orthorhombic V2ZrN (Cmmm) / PBEsol (remark: without LO-TO splitting) / maximum zone-center phonon frequency (no LO-TO splitting): 641 1/cm
monoclinic Ag2PbO2 (silver plumbite) (C2/c), biaxial ε∥ = +1.2%, (010) plane / PBEsol (remark: without LO-TO splitting) / maximum zone-center phonon frequency (no LO-TO splitting): 476 1/cm